Computed values

* Zr4Pt3NiGe4 (R3m): SCAN E_f -1.2 eV/atom
* Au6SnGe (Pmm2): PET-OMAD-S (machine-learned potential) E_f 0.0 eV/atom